Computed values

When trigonal tin carbide (SnC) (space group P3m1) is calculated with rVV10, the enthalpy of formation is 1.2 eV atom⁻¹.
We ran PET-OMat-S (machine-learned potential) on rhombohedral TiSi6C7 (space group R3m) (+1.5% [0001] uniaxial strain, lateral dimensions fixed) and found that its strain-induced change in total energy is 3.425 meV atom⁻¹ and its uniaxial normal stress (compression negative) is 6.568 GPa.
We ran DFT (LDA) on monoclinic Cr3Ru3P2 (space group Pm) and found that its average DOS within approximately ±0.2 eV of the Fermi level is 0.844 states/eV per atom.
We ran DFT (LDA) on tetragonal NbCo2Pt (space group P4/mmm) (uniaxially strained by +2% along [110]) and found that its net magnetic moment μ is 0.1 μB/atom.
When hexagonal Ti3Co3Ge2Si (space group P-62m) (+1% (0001) biaxial strain) is calculated with DFT (LDA), the electron spin polarization in an energy window around EF is 8.72 % and the maximum site-projected spin moment is 0.303 μB.
When monoclinic ordered Ge0.5Si2.5N4 (space group Pm) (-1.5% (001) biaxial strain) is calculated with DFT-PBEsol, the volume per atom is 11 Å3/atom.
We ran DFT-PBEsol on Heusler TaRu2Al (space group Fm-3m) (in the unit cell of MoRu2Al) and found that its average DOS within approximately ±0.2 eV of the Fermi level is 0.041 states/eV per atom, its GH is 155.5 GPa, its VRH Young's modulus is 398.5 GPa, its elastic stiffness c11 is 518.3 GPa, its elastic stiffness c12 is 196.7 GPa and its elastic stiffness c44 is 152.0 GPa.
When tetragonal LiLaZn4Ge4 (space group P4mm) (uniaxially strained by -3% along [110]) is calculated with DFT-PBEsol, the average DOS within approximately ±0.2 eV of the Fermi level is 0.185 states/eV per atom, the strain-induced change in total energy is 3.652 meV atom⁻¹ and the uniaxial normal stress (compression negative) is -2.515 GPa.